Computed values

DFT-r2SCAN run on tin at the Σ3 (112)[11̄0] symmetric tilt grain boundary in fcc iridium, most stable site, one solute atom per 0.72 nm² finished: shortest Sn-Ir distance from the solute = 2.65 Å, Bader charge of the Sn solute = 1.11 e, Voronoi volume of the Sn solute = 16.3 Å³